Within r2SCAN+rVV10, amorphous In₀.₉₃Zn₀.₀₇O₁.₄₆₅ (remark: a learned potential made the glass) is found to have a volumetric mass density of 6.78 g/cc. amorphous Ga₁₅Sb₁₀Te₇₅ was studied in HSE06 (remark: a learned potential made the glass), where its theoretical electronic band gap ignoring tail states equals 1.268 eV.